Simulation summary

Crystal & Space group & System & Functional & Result \\
\hline
SrB6 & Pm-3m & on the lattice of LaB6 & MACE-MPA-0 (machine-learned potential) & isotropic shear modulus μ (Hill approximation) 90.54 GPa; modulus of elasticity (Hill average) 228.9 GPa; elastic tensor component C$_{11}$ 366.0 GPa; elastic tensor component C$_{12}$ 59.44 GPa; elastic tensor component C$_{44}$ 62.73 GPa \\
MgNaAs & P4/nmm & - & PBEsol & isotropic shear modulus μ (Hill approximation) 21.20 GPa; modulus of elasticity (Hill average) 53.03 GPa; elastic tensor component C$_{11}$ 79.36 GPa; elastic tensor component C$_{12}$ 6.61 GPa; elastic tensor component C$_{13}$ 20.13 GPa \\
Ba$_2$Si$_3$ & Imm2 & - & MACE-MPA-0 (machine-learned potential) & isotropic shear modulus μ (Hill approximation) 16.43 GPa; modulus of elasticity (Hill average) 42.94 GPa; polycrystalline Poisson's ratio ν (Hill average) 0.306; longitudinal sound velocity v$_l$ (polycrystalline) 3.868 km s⁻¹; polycrystalline transverse sound velocity 2.043 km s⁻¹; Θ$_D$ (elastic) 218.2 K \\
Ni$_3$Pt$_3$CoPd & Pmm2 & - & PET-OMat-S (machine-learned potential) & isotropic shear modulus μ (Hill approximation) 81.57 GPa; modulus of elasticity (Hill average) 215.2 GPa \\